Calculations on rhombohedral ordered In0.4Al0.6P0.8As0.2 (No. 160) with PET-MAD-S 1.6 (machine-learned potential) yield a lowest optical phonon at the zone centre (negative if imaginary) of 43.66 cm⁻¹.

With GGA-PBEsol, we obtain for trigonal ordered In0.5Ga0.5N (No. 156) (-1.2% uniaxial strain along [0001]) a volume of 13.3 Å³/atom.